When a N substitutional on O (site 1 of 5) in ordered KTa0.5Nb0.5O3 (space group No. 5) (1 out of 18) is calculated with mBJ (remark: doubtful: the cells may differ in a second way, such as a distortion that only some of them made, so their differences needn't come from the stated change), the calculated widest gap in the density of states around EF is 2.186 eV and the calculated highest occupied to lowest unoccupied eigenvalue gap is 2.186 eV. In experiments on undoped KTa0.5Nb0.5O3 (alloy), the band gap is 3.6 eV. We ran HSEsol on a (001) film of AlTaO4 (about 10 Å thick) and found that its E_vac − E_CBM is 3.52 eV.